NbO6SnTa [Cm] (under biaxial strain of -0.5% in the (001) plane) was studied in HSE06, where its minimum optical phonon frequency ω_min at the Γ point (imaginary modes negative) equals -52.36 cm-1.

Within HSE06, Zr5Ta [P-62m] (on the lattice of Ti5Ta) is found to have a minimum optical phonon frequency ω_min at the Γ point (imaginary modes negative) of -62.36 cm-1.

As2Bi2HgIn [Pm] was studied in PET-OMat-S (machine-learned potential), where its minimum optical phonon frequency ω_min at the Γ point (imaginary modes negative) equals 22.35 cm-1.

Cd3S4Zn [Amm2] was studied in GGA-PBEsol, where its minimum optical phonon frequency ω_min at the Γ point (imaginary modes negative) equals 42.21 cm-1, its mean κ_lat (T = 300 K) equals 9.103 W/mK and its directionally averaged lattice thermal conductivity at 300 K without isotope scattering equals 9.483 W/mK.

Within N12, As3Ga5PSb [R3m] is found to have a minimum optical phonon frequency ω_min at the Γ point (imaginary modes negative) of 37.44 cm-1.

Within MACE-MPA-0 (machine-learned potential), LiNb3O8 [C2/c] is found to have a minimum optical phonon frequency ω_min at the Γ point (imaginary modes negative) of 61.79 cm-1.

Within r²SCAN, As2Cu3W [P-4m2] is found to have a minimum optical phonon frequency ω_min at the Γ point (imaginary modes negative) of 64.37 cm-1.

Within LDA, L12 HfPt3 is found to have a minimum optical phonon frequency ω_min at the Γ point (imaginary modes negative) of 119.6 cm-1.

Within r²SCAN, CsCl-type RuSi [Pm-3m] (-3.6% uniaxial strain along [111]) is found to have a minimum optical phonon frequency ω_min at the Γ point (imaginary modes negative) of 201.0 cm-1.

Within GGA-PBEsol, MoNiO3 [R-3] ((0001) in-plane biaxial strain of +2%, no out-of-plane cell relaxation) is found to have a minimum optical phonon frequency ω_min at the Γ point (imaginary modes negative) of -128.7 cm-1.

SnTe4Zr [I-4] (cell parameters taken from TiSnTe4) was studied in r²SCAN, where its minimum optical phonon frequency ω_min at the Γ point (imaginary modes negative) equals 37.07 cm-1.

F3MoO3Rb3 [R3] was studied in optB88-vdW, where its minimum optical phonon frequency ω_min at the Γ point (imaginary modes negative) equals 50.97 cm-1.